Task: estimate the PET-OMat-S (machine-learned potential) result for a two-dimensional structure of HfSTe.
Answer: formation energy -1.05 eV/atom

Q: What does GGA-PBEsol give for Cu3Au-type AuAg$_3$ (remark: doubtful: it includes the strain energy of another functional's geometry)?
A: The formation energy is -0.02 eV/atom.

Task: estimate the MACE-MPA-0 (machine-learned potential) result for SnTe (F-43m) (remark: doubtful: it includes the strain energy of another functional's geometry).
Answer: formation energy -0.06 eV/atom
As measured, SnTe (cubic, Fm-3m) has a formation enthalpy of -61 kJ/mol.

Task: estimate the r²SCAN result for WTa3Se6Te2 (P3m1) (remark: doubtful: it includes the strain energy of another functional's geometry).
Answer: formation energy -0.66 eV/atom